First-principles data

At the r2SCAN level, the (001) surface of α-Fe6Ga5 (Fe-terminated, with Ga beneath) shows an E_vac − EF of 4.13 eV.